DFT results

cyclo[C(C(C)(CH$_{3}$))CHCHC(C)CHCH] adsorbate on the (10$\bar{1}$1) surface of ruthenium by rev-vdW-DF2 => shortest C–Ru bond length between adsorbate and surface 2.12 Å, d$_{max}$(C-C) within the adsorbate 1.51 Å